First-principles data

With HSE06 ΔSCF on r2SCAN geometries, we obtain for a-InZnO (In:Zn = 1:1) (undefected) (remark: such values missed their lab check; a learned potential made the glass) a change in the mean binding-energy difference O 1s less Zn 2p (relative to crystalline ZnO, highest of 7 quenched samples) of -0.41 eV and a scatter (1σ) of the change in the mean binding-energy difference O 1s less Zn 2p (over 7 quenched samples) of 0.06 eV.